DFT results

AgAuSn8 [C222], -1% biaxial strain in the (100) plane; r2SCAN; lowest optical phonon at the zone centre (negative if imaginary) 24.66 cm⁻¹